| Compound | Case | Theory | Remark | Result |
|---|---|---|---|---|
| clean platinum (111) surface | ordered monolayer of the alkyne C20H38 (R-C≡CH → RCC* + ½ H2, R = octadecyl), 3.75 molecules per square nanometre, with 1 in the computational cell | rev-vdW-DF2 | not checked against measurements | monolayer formation energy per molecule from the uncoated substrate and the vapor (negative values favorable) -2.77 eV; reaction energy per unit area relative to the uncoated surface and gas-phase molecules (negative = favorable) -10.4 eV/nm²; Φ_bare 5.99 eV |
| pristine (110) surface of rutile SnO2 | ordered monolayer of the phosphonic acid C11H23O3P (R-PO(OH)2 → RPO3H* + H*, R = undec-10-enyl, H* on a surface anion), 2.33 molecules per square nanometre, with 1 in the computational cell | BEEF-vdW on rev-vdW-DF2 geometries | not checked against measurements; sensitive to the slab's thickness; protons moved, so the layer isn't quite the equation's product | monolayer formation energy per molecule from the uncoated substrate and the vapor (negative values favorable) -3.74 eV |
| clean NiAl(110) surface | ordered monolayer of the thiol C2H6S (R-SH → RS* + ½ H2, R = ethyl), 3.46 molecules per square nanometre, with 2 in the computational cell | optB88-vdW on rev-vdW-DF2 geometries | not checked against measurements | monolayer formation energy per molecule from the uncoated substrate and the vapor (negative values favorable) -1.27 eV |
| bare monoclinic HfO2(-111) | ordered monolayer of the phosphonic acid C7H9O3P (R-PO(OH)2 → RPO3H* + H*, R = benzyl, H* on a surface anion), 4.58 molecules per nm², 2 per cell | r2SCAN+rVV10 on rev-vdW-DF2 geometries | not checked against measurements; a proton has passed between the heads, so the equation gives their average form | monolayer formation energy per molecule from the uncoated substrate and the vapor (negative values favorable) -3.21 eV |
| clean AlN(10-10) surface | ordered monolayer of the alcohol C4H10O (R-OH → RO* + H*, R = butyl, H* on a surface anion), 2.59 molecules per square nanometre, with 2 in the computational cell | r2SCAN+rVV10 on rev-vdW-DF2 geometries | not checked against measurements | monolayer formation energy per molecule from the uncoated substrate and the vapor (negative values favorable) -3.64 eV |
| clean silver (111) surface | ordered monolayer of the carboxylic acid C12H22O2 (R-COOH → RCOO* + ½ H2, R = undec-10-enyl), 3.97 molecules per square nanometre, with 2 in the computational cell | optB88-vdW on rev-vdW-DF2 geometries | not checked against measurements | monolayer formation energy per molecule from the uncoated substrate and the vapor (negative values favorable) -1.55 eV |
| bare monoclinic ZrO2(001) | ordered monolayer of the alcohol C4H10O (R-OH → RO* + H*, R = butyl, H* on a surface anion), 2.48 molecules per nm², 2 per cell | rev-vdW-DF2 | not checked against measurements; the surface may rebuild to a lower form | monolayer formation energy per molecule from the uncoated substrate and the vapor (negative values favorable) -2.28 eV; reaction energy per unit area relative to the uncoated surface and gas-phase molecules (negative = favorable) -5.7 eV/nm² |
| clean tantalum (110) surface | ordered monolayer of the thiol C11H24S (R-SH → RS* + ½ H2, R = undecyl), 4.35 molecules per square nanometre, with 1 in the computational cell | rev-vdW-DF2 | not checked against measurements | monolayer formation energy per molecule from the uncoated substrate and the vapor (negative values favorable) -3.61 eV; reaction energy per unit area relative to the uncoated surface and gas-phase molecules (negative = favorable) -15.7 eV/nm²; Φ_bare 4.98 eV |